{"compound": "YAuCu4", "space_group": "F-43m, No. 216", "system": "neutral yttrium vacancy, 24-atom simulation cell, with respect to the elemental phases", "method": "PBE", "formation energy [eV]": 3.51}
{"compound": "wurtzite CdTe", "system": "(10-10) facet, film 7.9 angstroms in thickness", "method": "PBE+D3(BJ)", "remark": "doubtful: it includes the strain energy of another functional's geometry", "surface energy [J/m2]": 0.33}